transition-state theory on rev-vdW-DF2//r2SCAN+rVV10 (no better than guessing on published processes) run on clean W(110) vs. a-Si₃N₄, σ(NH₂) = 4.3 nm⁻², σ(NH) = 4.3 nm⁻², initial uptake of WCl5 with no inhibitor, precursor at 10 Pa (remark: this method missed its lab check on sticking probabilities; first steps on ideal surfaces, not a film's selectivity; one patch of a glass that a learned potential made; the slab has a lower form; this approach missed its lab check on selectivity; uptake on W(110) may be too high) finished: log10(R_W(110)/R_Si₃N₄) for uptake at 250 °C = 0.0, log10(R_W(110)/R_Si₃N₄) for uptake at 400 °C = 0.0, log10(R_W(110)/R_Si₃N₄) for uptake at 550 °C = 0.0